Calculated properties

formula  symmetry  method  remark  bulk modulus [GPa]  experiment
In₂PSb  #156  DFT (PBE)  -  45  -
MgZnO₂  #166  DFT (LDA)  -  182  -
LiFeNO₄  #62  MACE-MPA-0 (machine-learned potential)  not the ground state  98  -
pyrochlore cadmium pyrotantalate  -  DFT (PBEsol)  -  167  -
MnCoPd2  Pmmm  MACE-MPA-0 (machine-learned potential)  -  156  -
In4Al2P3As3  Pmm2  PET-OMat-S (machine-learned potential)  -  60  -
GeSi5C6  P3m1  GFN1-xTB (tight binding)  -  198  -
PbSnSe2  R-3m  DFT (PBE)  -  47  -
Ga₆AlN₇  #12  DFT (PBE)  -  216  -
NdFeCoGe2  I-4m2  SevenNet-l3i5 (machine-learned potential)  -  116  -
lanthanum hexaboride  #221  DFT (r2SCAN)  -  180  bulk modulus = 163.2 GPa (single crystal, 300 K, derived from measured elastic constants, sound velocity)
MnZn  #221  PET-OMat-S (machine-learned potential)  -  86  -